Computed values

A Br atom (bonded to Si of the surface) of reacted HfBr4 (split into Br3ClHf (with Cl from the slab, with no bond to the surface) and Br (on Si)) on Si(100)-(2×1), with one Cl on each dimer atom (coverage 0.85 per nm²) was studied in r2SCAN+rVV10 (remark: other products may be lower), where its Br(adsorbate)-Si(surface) bond distance equals 2.22 Å and its height above the topmost non-hydrogen atom of the adsorbate-free surface equals 0.2 Å.